r2SCAN on HSE06 geometries gives As on Si's site next to interstitial F in α-quartz SiO2 (P3221) (charge -1, spin 1/2, about C1 symmetry, nucleus: O with 1 Si at 1.60 Å and 1 As at 1.86 Å, 1.86 Å from the atom with the most spin) (remark: this charge is never the stable one; in a test radical the isotropic part was over 25% off the all-electron value) an isotropic hyperfine parameter a for ¹⁷O of -85.9 MHz and an electron–nuclear dipolar coupling constant T for ¹⁷O (A∥ = A_iso + 2T) of -22.0 MHz.